Calculated properties

HSE predicts that interstitial hydrogen near the Si(001)/SiO2 interface (model 2) (0.1 Å into the Si from interface 1, bonded to 2 Si at charge +1, bonded to 1 Si at charge -1) (remark: one site in one model; a metastable level; includes a wider rearrangement of the stack; its rebonding leaves an atom further out short of a bond; its depth differs with its charge; this method missed its lab check; includes rebonding) has a charge transition level above the Si VBM for +1 → 0, at the fixed geometry of the initial charge state of 1.22 eV, an E_relax after vertical transition (+1 → 0) of 0.39 eV, a charge transition level above the Si VBM for 0 → +1, at the fixed geometry of the initial charge state of -0.21 eV, an E_relax after vertical transition (0 → +1) of 1.04 eV and a mass-weighted distortion ΔQ (+1/0) of 14.6 amu^½ Å.